Calculated properties

When the reaction Mo(C6H6)2 → Mo(C6H6)* + C6H6* on clean Co(0001) surface (0.84 nm² slab cell, gas phase at 10 Pa) is calculated with transition-state theory on rev-vdW-DF2//r2SCAN+rVV10 (remark: this method missed its lab check on sticking probabilities; a higher saddle may lie on the way; a structure isn't fully relaxed; crowded by its periodic images; the adsorbed molecule has a nearly broken bond; the saddle covers only part of the step; with estimated vibrations), the log10 of the net rate per site in s⁻¹, ignoring competing reactions (150 °C) is -0.1, the log10 of the net rate per site in s⁻¹, ignoring competing reactions (250 °C) is 2.3, the log10 of the net rate per site in s⁻¹, ignoring competing reactions (350 °C) is 3.2 and the log10 of the net rate per site in s⁻¹, ignoring competing reactions (450 °C) is 2.8.

We ran ωB97M-V//r2SCAN+rVV10 on the reaction Ti* + 4 F* + 2 Hhfac(g) → Ti vacancy + TiF2(hfac)2(g) + 2 HF(g) at a top Ti atom (originally bonded to 4 O and 2 F) on fluorinated anatase TiO₂(101) at 10.3 F/nm² (1.16 nm^2 surface supercell) (remark: r2SCAN+rVV10 missed its lab check on which materials etch) and found that its overall reaction energy per atom removed is 3.52 eV.

When the aqueous equilibrium C3H4NS⁺ ⇌ C3H3NS + H⁺ (ligand, in any protonation state: thiazole) is calculated with ωB97M-V/SMD//B3LYP-D4 with 12 explicit outer waters (remark: the method's mean absolute error on like measurements is 1.1 log units), the pKa at 25 °C is 2.3 and the standard Gibbs energy of reaction at 25 °C is 13.1 kJ/mol.

When the etch step (*Ge)2(*GeH)GeH + HBr(g) → (*Ge)2GeHBr + *GeH2 (HBr breaking the Ge-Ge dimer bond) on (100) germanium with a 2×1 dimer reconstruction and every dimer atom singly H-terminated (supercell cross-section 1.28 nm²) is calculated with HSE06-D3(BJ)//r2SCAN+rVV10 (remark: its k-points omit Γ, so the gap may be too wide), the theoretical gap of the thin slab with its surface states (before the step) is 1.74 eV, the highest occupied level of the slab (before the step, relative to vacuum) is -5.11 eV, the lowest unoccupied level of the slab (before the step, relative to vacuum) is -3.37 eV, the theoretical gap of the thin slab with its surface states (at the transition state) is 1.69 eV and the theoretical gap of the thin slab with its surface states (with the products adsorbed) is 1.85 eV.

We ran ωB97X-D3(BJ) on gaseous ZnF(OH) (name: fluoro(hydroxo)zinc) and found that its zero-point energy is 0.397 eV.

When the gas-phase dissociative electron attachment e⁻ + CuCl(PMe3) → CuCl⁻ + PMe3 is calculated with B2GP-PLYP-D3(BJ)//ωB97X-D3(BJ) (remark: not checked against measurements), the thermochemical threshold energy at 0 K is 1.13 eV.

When near-interface regular oxygen atom, a-HfO₂ on a-InGaZnO₄ (4.0 Å into the amorphous InGaZnO4 from interface 1, total charge +1, reaction: O-H → H on another O, sought towards the channel's middle) is calculated with r2SCAN + transition-state theory with a kT/h prefactor (remark: one path at one site in one model; may include a change elsewhere in the stack; not checked against measurements), the log10 of the zero-point-corrected reverse rate per second (at 125 °C) is 5.1 and the log10 of the zero-point-corrected reverse rate per second (at 400 °C) is 8.5.

When N at the Cu(111)/Ru(0001) coincidence interface (one solute atom per 0.72 nm², with Ru strained -2.7% and -2.7% to fit a 13:12 surface-cell match at 16.1° rotation) is calculated with r2SCAN meta-GGA (remark: this method missed its lab check; an idealized interface, with no sites tried inside the Ru; the conductor would break within itself first), the Rice-Wang change in the work of separation per solute atom (negative if embrittling) (solute on the Cu fracture surface) is 1.05 eV and the change in the work of separation per area (solute on the Cu fracture surface) is 0.23 J/m².

When tetragonal (P42/nmc) ZrO2 with Ce on 12.5% of the cation sites, with the dopants filling adjacent cation planes in turn, normal to the polar phase's b axis (stress-free, Zr28Ce4O64 cell) is calculated with r2SCAN meta-GGA, the shortest edge of the pseudocubic cell is 5.139 Å, the middle edge of the pseudocubic cell is 5.142 Å and the longest edge of the pseudocubic cell is 5.260 Å.

We ran optB88-vdW//r2SCAN+rVV10 on the reaction [C2H3O2]* + MoCl5 → Cl* + [C2H3O2]MoCl4* at a full inhibitor layer of acetic acid (bound by AcOH + OH* → C2H3O2* + H2O; 3.8 per nm²), less one molecule per cell, on amorphous RuO₂ film on Ru(0001) bearing 3.8 OH/nm² (model of the native oxide on Ru) (simulation cell cross-section 1.57 nm²) (remark: not checked against measurements; its electronic state is in doubt; one patch of a glass that a learned potential made; other bonds change too; the reference layer relaxed to a lower form) and found that its reaction energy (from the separated reactants to the adsorbed products) is -2.22 eV.

We ran r2SCAN+rVV10 on SiH2(NMe2)2 adsorbed on TiN(111), with a full layer of NH in the places of the next N (adsorbed without dissociation, 1.08/nm²) (remark: an idealized termination) and found that its net Bader charge on the adsorbate is 0.01 e and its work function change on adsorption is -0.04 eV.

When an O atom (bonded to 2 In and 1 Ga; 3.11 Å from the defect) at interstitial H (charge -1; as a hydroxyl; nearest metals Ga at 2.5 Å, In at 2.7 Å, Ga at 2.8 Å, In at 3.1 Å and Ga at 3.3 Å) in amorphous indium gallium oxide with an atomic In:Ga ratio of 1:1 is calculated with HSE06 on r2SCAN geometries (remark: such values missed their lab check; a learned potential made the glass; it may ionize in a larger cell; metals trap two of the electrons, and in HSE06 such forms are almost never as stable as charge +1; includes a lasting rearrangement of the glass), the quadrupole coupling C_Q of ¹⁷O is 5.41 MHz.

When an isolated pair of neutral Li atoms (lowest electronic state found, head-on collision, by centre-of-mass energy) is calculated with scalar-relativistic CCSD(T) (remark: not checked against measurements), the distance of closest approach (at 1 eV) is 1.569 Å, the distance of closest approach (at 30 eV) is 0.590 Å, the distance of closest approach (at 100 eV) is 0.3657 Å, the distance of closest approach (at 300 eV) is 0.1962 Å and the distance of closest approach (at 1000 eV) is 0.0860 Å.

We ran optB88-vdW//rev-vdW-DF2 on C2H5 adsorbed on Al-terminated RuAl(100) precovered with 9.3 Al per nm² (1.07 nm² cell) (remark: the same calculation in rev-vdW-DF2 missed its lab check on clean surfaces) and found that its formation energy (against CH4(g) and H2(g)) is 0.83 eV and its change in adsorption energy from the clean surface (positive if weaker) is 0.16 eV.

When cleavage of the Mo(NH₂)–O bond in gas-phase MoO(NH₂) is calculated with r2SCAN-D4//ωB97X-D3(BJ) (remark: not checked against measurements; a structure keeps a stray imaginary mode), the bond dissociation energy at 0 K is 6.63 eV.

When the gas-phase dissociation CoH2Cl → CoHCl + H is calculated with r2SCAN-D4//ωB97X-D3(BJ) (remark: not checked against measurements; a ground state's spin is unsure; a species has a lower, rearranged form), the bond dissociation energy at 0 K is 1.15 eV.